Calculated properties

## h-boron nitride, Mg–H defect pair (Mg_B–H_i), at the measured lattice, charge -1, spin 1/2, about Cs symmetry, nucleus: N with 3 B at 1.45 to 1.51 Å and 1 Mg at 2.25 Å, 1.51 Å from the atom with the most spin
HSE06 hybrid DFT results
remark: this charge is never the stable one; the sign means little, as η is near 1
C_Q(¹⁴N): -0.55 MHz
EFG asymmetry (V_xx − V_yy)/V_zz: 0.92